Computed values

Crystal	Symmetry	System	Theory	Remark	Result
monoclinic VTaMg4As6	Cm, monoclinic	-	OFR2	-	electron band mass 0.82 m₀
trigonal Cu3RbSSe	P3m1, trigonal	-	DFT-HSE06	-	softest optical mode frequency at q = 0 (negative if unstable) 57.13 cm^-1
Pb2HgSn3Se6	C2/m	-3% uniaxial strain along [010], other dimensions held	DFT-r2SCAN	-	strain energy 4.977 meV atom⁻¹; uniaxial stress (+ tensile, − compressive) -1.947 GPa
B2 InPd	-	+0.75% uniaxial strain along [111]	LDA+SOC	-	average volume per atom 16.6 Å³ per atom
hexagonal SnCdCa	P63mc, hexagonal	-	rMS-RPBEl	-	formation enthalpy -0.54 eV atom⁻¹
Al4N3P	P-43m	-	AK13	-	electron band mass 0.22 m₀
tetragonal GaAlBaTe4	P-42m, tetragonal	-	DFT-PBEsol	doubtful	ε∞ (isotropic average) 8.257; orientationally averaged refractive index in the long-wavelength limit 2.873
tetragonal InHfSc2C	P4/mmm, tetragonal	-	DFT-r2SCAN	-	average volume per atom 18.5 Å³ per atom
GaSi3C3N	Pm	-	DFT-PBEsol	-	static dielectric constant 10.8
orthorhombic HgCd2S2Se	Imm2, orthorhombic	-	DFT-r2SCAN	doubtful: two programs disagree under PBEsol	directionally averaged lattice thermal conductivity κL at 300 K 1.700 W/(m·K); isotopically pure lattice thermal conductivity κ_pure at 300 K, averaged over x, y and z 1.714 W/(m·K)
hexagonal Al6RhGe2	P-62m, hexagonal	-	DFT-r2SCAN	-	room-temperature resistivity 15.3 uOhm cm
tetragonal HfGeN2O	I4mm, tetragonal	-	DFT-PBEsol	doubtful: the gap is so narrow that the bands may be crossed or inverted	calculated VBM–CBM gap 0.10 eV
monoclinic Hg2Rb2TeSe	C2/m, monoclinic	-	DFT-PBEsol	-	formation enthalpy -0.55 eV atom⁻¹
SrPd2In	P63/mmc	-1% uniaxial strain along [11-20]	DFT-PBEsol	without LO-TO splitting	maximum zone-center phonon frequency (no LO-TO splitting) 194 cm^-1
monoclinic Bi2SO6	C2/c, monoclinic	-	DFT (LDA)	-	average volume per atom 12.8 Å³ per atom
Ba6SeSTe4	C2/m	-	DFT-PBEsol	-	calculated smallest direct gap 1.663 eV